Calculated properties

1. monoclinic TiCrN2 (space group C2/m): LDA density of states N(E) averaged over approximately EF ± 0.4 eV 0.570 states/eV per atom, spin polarisation near the Fermi level 17.43 %, largest local magnetic moment (spin contribution) 2.094 μ_B
2. D022 NbGa3: r²SCAN density of states N(E) averaged over approximately EF ± 0.4 eV 0.160 states/eV per atom, frequency of the highest optical mode at Γ in the computed cell 272.1 cm-1
3. rhombohedral Y5AlSb6 (space group R3): r2SCAN-L density of states N(E) averaged over approximately EF ± 0.4 eV 0.190 states/eV per atom
4. cubic Nb3Au (space group Pm-3n): HSE06 density of states N(E) averaged over approximately EF ± 0.4 eV 0.922 states/eV per atom
5. rhombohedral HfRh3 (space group R-3m): HISS density of states N(E) averaged over approximately EF ± 0.4 eV 0.493 states/eV per atom
6. tetragonal Hf3Nb5Ru4 (space group I4/mmm), -1% uniaxial strain parallel to [001]: PBEsol density of states N(E) averaged over approximately EF ± 0.4 eV 0.824 states/eV per atom, energy relative to the unstrained structure 0.876 meV per atom, uniaxial stress (+ tensile, − compressive) -1.541 GPa
7. ZrPtSTe3 (space group Pm): rVV10 density of states N(E) averaged over approximately EF ± 0.4 eV 0.289 states/eV per atom
8. orthorhombic Ta2Au3 (space group Fmmm): HISS density of states N(E) averaged over approximately EF ± 0.4 eV 0.478 states/eV per atom